Mg5 S2 Se2 Te1 in Cm | PET-OMAD-S (machine-learned potential) | atomic volume: 20.2 Å3/atom
Al1 Ru6 Ti5 in Immm, neutral titanium antisite on the ruthenium site (next to 2 Al and 6 Ti), 24-atom cell | r2SCAN+SOC | electronic density of states near the Fermi level (within about 0.4 eV): 0.484 states/eV per atom
PdAg4Sn in C2/m | PBEsol | compression modulus: 120 GPa
Mg2 S1 Se4 Zn3 in Imm2, (010) surface plane, 8.1 Å film | LDA | E_vac − E_VBM: 6.10 eV